Computed values

GeHf2Pt2Sn (space group R3m)
functional: PET-MAD-S 1.6 (machine-learned potential)
elastic constant C44: 48.58 GPa
Poisson's ratio ν_H in the Hill approximation: 0.330
polycrystalline longitudinal sound velocity: 4.075 km s⁻¹
polycrystalline transverse sound velocity: 2.051 km s⁻¹
Debye temperature from elastic constants: 251.4 K

CaLaAuZn (space group F-43m)
functional: SOGGA
elastic constant C44: 30.30 GPa
Poisson's ratio ν_H in the Hill approximation: 0.312
polycrystalline longitudinal sound velocity: 3.512 km s⁻¹
polycrystalline transverse sound velocity: 1.837 km s⁻¹
Debye temperature from elastic constants: 212.0 K

AgCd2GaTe4 (space group I-42m)
functional: PET-OMAD-S (machine-learned potential)
elastic constant C44: 21.95 GPa
Poisson's ratio ν_H in the Hill approximation: 0.335
polycrystalline longitudinal sound velocity: 3.324 km s⁻¹
polycrystalline transverse sound velocity: 1.654 km s⁻¹
Debye temperature from elastic constants: 173.9 K

TaMnIr2 (space group I-4m2)
functional: PET-OMat-S (machine-learned potential)
remark: not the ground state
elastic constant C44: 132.7 GPa
Poisson's ratio ν_H in the Hill approximation: 0.280
polycrystalline longitudinal sound velocity: 4.587 km s⁻¹
polycrystalline transverse sound velocity: 2.535 km s⁻¹
Debye temperature from elastic constants: 341.9 K

As2Bi3GaIn4 (space group R3m)
functional: GGA-PBEsol
elastic constant C44: 15.71 GPa
Poisson's ratio ν_H in the Hill approximation: 0.329
polycrystalline longitudinal sound velocity: 3.128 km s⁻¹
polycrystalline transverse sound velocity: 1.578 km s⁻¹
Debye temperature from elastic constants: 164.8 K

ordered Sr0.25Ba0.75S (space group R-3m)
functional: SevenNet-0 (machine-learned potential)
elastic constant C44: 28.58 GPa
Poisson's ratio ν_H in the Hill approximation: 0.271
polycrystalline longitudinal sound velocity: 4.209 km s⁻¹
polycrystalline transverse sound velocity: 2.360 km s⁻¹
Debye temperature from elastic constants: 246.1 K

AlAsInP (space group P3m1)
functional: PET-OMAD-S (machine-learned potential)
elastic constant C44: 27.00 GPa
Poisson's ratio ν_H in the Hill approximation: 0.289
Vickers hardness (empirical model): 4.794 GPa
polycrystalline longitudinal sound velocity: 5.008 km s⁻¹
polycrystalline transverse sound velocity: 2.729 km s⁻¹
Debye temperature from elastic constants: 313.6 K

CaS2Sn (space group P4/mmm)
functional: SevenNet-l3i5 (machine-learned potential)
elastic constant C44: 16.27 GPa
Poisson's ratio ν_H in the Hill approximation: 0.279
polycrystalline longitudinal sound velocity: 4.620 km s⁻¹
polycrystalline transverse sound velocity: 2.558 km s⁻¹
Debye temperature from elastic constants: 293.6 K